First-principles data

r²SCAN+rVV10 predicts that the reaction Si-Si + H2S → Si-SH + H-Si of one molecule with one Si-Si bond in hydrogenated amorphous silicon (a-Si:H) containing 10% hydrogen (H12Si108 supercell) (at one 2.39 Å bond selected for its low-energy transition state, attacked Si coordinated to 4 Si, leaving Si to 4 Si at 94°, 120° and 124° to that bond) (remark: this method missed its lab check on reaction energies; a learned potential made the glass; some cells of the glass have a lower form) has an energy of the product minus that of the free molecule plus the empty glass of 0.01 eV.
optB88-vdW//rev-vdW-DF2 predicts that the reaction Hf(MeCp)* → Hf* + (MeCp)* on Si-terminated HfSi(210) (axes b < c < a) (remark: this method puts whole depositions too far uphill) has a surface reaction energy ΔE, each adsorbate in its own cell of 1.44 eV.
RPBE//rev-vdW-DF2 gives the elementary step Al(CH3)3* ⟶ Al(CH3)2* + CH3* on RuAl(100) (Al termination) precovered with 6.5 CH3/nm² (cell cross-section 1.07 nm^2) (remark: this method puts whole depositions too far uphill; the layer rearranges into a higher form than its reference, and a lower one may exist; an adsorbed state may be short-lived) a surface reaction energy ΔE, each adsorbate in its own cell of 1.45 eV.
HSE06-D3(BJ)//r²SCAN+rVV10 predicts that the reaction Cl* + H* → HCl(g) (recombinative desorption) at facing atoms of two dimer rows (Ge-Cl and Ge-H) on otherwise unpassivated Ge(001)-(2×1) (periodic surface cell, 2.56 nm²) (remark: not checked against measurements) has a ΔE to the non-interacting products (reaction energy) of 1.55 eV, a reaction energy to the adsorbed products, before desorption of 1.14 eV and a product desorption energy of 0.41 eV.
RPBE//rev-vdW-DF2 predicts that CFO(ads) → CF(ads) + O(ads) on the Rh(100) surface (remark: not checked against measurements) has a surface reaction energy ΔE, each adsorbate in its own cell of 0.02 eV.
rev-vdW-DF2 predicts that the reaction Hf(NH3)CpCl3* → Hf(NH3)CpCl2* + Cl* on Hf/N-terminated HfN(100) (remark: this method puts whole depositions too far uphill; an adsorbate's ring lies on the surface, and has nearly left its metal) has a surface reaction energy ΔE, each adsorbate in its own cell of 0.57 eV.
optB88-vdW//rev-vdW-DF2 gives Mo(CO)3* dissociating to Mo(CO)2* + CO* on Mo/Si-terminated tetragonal MoSi2 (110) (remark: this method puts whole depositions too far uphill) a surface reaction energy ΔE, each adsorbate in its own cell of -0.56 eV.
RPBE//rev-vdW-DF2 predicts that the reaction Cu(iPr-amd)* → Cu(CH3CH(CH3)NC(CH3)NC(CH3)CH3)* + H* on Al/Cu-terminated θ-CuAl2(101) (iPr-amd: N,N'-diisopropylacetamidinate) (remark: this method puts whole depositions too far uphill) has a surface reaction energy ΔE, each adsorbate in its own cell of 0.53 eV.